MnCdSSe (P3m1, #156) (alternating spin-up and spin-down (10-11) planes) was studied in GGA-PBE, where its calculated band gap equals 0.89 eV.